Computed values

At the r2SCAN level, TaAlF5 [C2/m] shows a unit-cell parameter b of 6.292 Å, a theoretical density of 5.915 g/cm3, a ⟨dNN⟩ of 1.851 Å and an average distance from Ta to its 6 nearest neighbors of 2.182 Å.